DFT results

formula	case	method	remark	ΔE‡ (from the adsorbed state) [eV]	energy of the transition state above the separated reactants [eV]	reverse activation barrier Ea(rev) [eV]
bare wurtzite ZnO(10-10)	reaction InMe3 → InMe2* + Me* (dissociative adsorption), 1.34 nm² cell	r2SCAN+rVV10	this method missed its lab check on barriers; a lower path may exist	0.60	-1.32	0.75